formula; system; method; remark; result
dried a-SiO2 with strained, exposed Si sites and 1.4 free OH/nm²; "reaction HfCp(NMe2)3 → Hf(C5H5)(NMe2)2* + NMe2* (opening one of the surface's Si-O bonds; HfCp(NMe2)3 = (cyclopentadienyl)tris(dimethylamido)hafnium), 1.45 nm² cell"; r2SCAN+rVV10; "an unconfirmed saddle; one patch of a glass that a learned potential made; the slab has a lower form"; "Bader charge of the reacting Si atom at the transition state 3.29 e; Bader charge of the reacting O atom at the transition state -1.60 e; Bader charge of the reacting Hf atom at the transition state 2.40 e; Bader charge of the reacting N atom at the transition state -1.47 e"
amorphous Si3N4 with 4.3 NH2 and 4.3 NH per nm²; "reaction C2F3O2* + H2O → CF3COOH + OH* at a full inhibitor layer of CF3COOH (bound by CF3COOH + NH2* → C2O2F3* + NH3; 3.4 per nm²), 1.16 nm² cell"; r2SCAN+rVV10; "one patch of a glass that a learned potential made; the slab has a lower form"; "Bader charge of the reacting Si atom at the transition state 3.21 e; Bader charge of the reacting H atom at the transition state 0.65 e"